According to DD-r2SCANH with spin-orbit coupling, KTlBr4 (Pnma) has an Eg^dir − Eg (DD-r2SCANH) of 0.00 eV.
According to a fit to the RPA's screening (on r2SCAN's bands), magnesium selenide (Fm-3m, No. 225) has a range-separation parameter μ of 1.11 Å⁻¹.
According to DFT-r2SCAN, CrCoIrPdPtZn3 (P4mm, No. 99) has a largest site-resolved magnetic moment of 2.80 μ_B, a saturation magnetic polarisation Js of 0.20 T, a magnitude of the spin polarisation of the Fermi-level density of states of 15 % and an energy change from FM to the most stable non-FM ordering of -72 meV per magnetic atom.
According to r2SCAN+rVV10, CuAuO(SeO3) (P-1, No. 2) has a heat of formation of -0.55 eV atom⁻¹.
At the DFT-r2SCAN level, the Fe-Co-Sn compound Fe3Co4Sn (P4/mmm, No. 123) shows a volume of 12.4 Å³ per atom.
At the r2SCAN+U level, Cu3ZnBeO5 (copper zinc beryllium oxide) (Cm, No. 8) shows a volume of 10.0 Å³ per atom.
At the DFT-r2SCAN level, the V-Mn-In compound VMnIn2 (P4/mbm, No. 127) shows a magnetic moment per atom of 0.00 μ_B/atom.
At the DFT-r2SCAN level, Ir3WO8 (iridium tungsten oxide) (Immm, No. 71) shows a density of 11.32 g/cc, a cohesion energy of 5.60 eV atom⁻¹ and a N(EF) of 0.328 per eV per atom.